Computed values

We ran HISS on a Si dangling bond (backed by one Ge, one O and one Si) with B in place of the Si near the interface of HfO2/SiO2 on Si0.5Ge0.5(001) strained to Si (0.6 Å from interface 1 into the Si0.5Ge0.5, whose upper (001) face abuts SiO2) (remark: one site in one model; shallow levels aren't counted) and found that its stable charge across the gap of Si0.5Ge0.5 is 0.00 e.